Calculated properties

zincblende SiGe, vacancy–F defect pair (V_Ge–F_i), an ordered alloy, charge -2, spin 1/2, about Cs symmetry, nucleus: Ge with 4 Si at 2.40 to 2.43 Å, 4.13 Å from the atom with the most spin, mean of 2 alike; HSE06 (remark: rough, as it's sensitive to the k-mesh; the isotropic part lacks core polarization); isotropic hyperfine coupling A_iso of the ⁷³Ge nucleus -10.8 MHz; ⁷³Ge dipolar hyperfine constant T (A∥ = a_iso + 2T) -1.51 MHz
diamond-cubic Ge (Fd-3m), vacancy of Ge, at the measured lattice, charge -3, spin 1/2, about C1 symmetry, nucleus: Ge with 4 Ge at 2.45 to 2.49 Å, 4.31 Å from the atom with the most spin; HSE06 (remark: probably depends on the cell's size; sensitive to the k-mesh; the isotropic part lacks core polarization); isotropic hyperfine coupling A_iso of the ⁷³Ge nucleus -9.47 MHz; ⁷³Ge dipolar hyperfine constant T (A∥ = a_iso + 2T) -2.23 MHz
rutile GeO2 (No. 136), O-site vacancy (VO), charge +1, spin 1/2, about C2v symmetry, nucleus: Ge with 6 O at 1.87 to 1.95 Å, 3.41 Å from the atom with the most spin; PBEsol on HSE06 geometries (remark: this charge is never the stable one; the isotropic part lacks core polarization); isotropic hyperfine coupling A_iso of the ⁷³Ge nucleus -43.9 MHz; ⁷³Ge dipolar hyperfine constant T (A∥ = a_iso + 2T) -1.21 MHz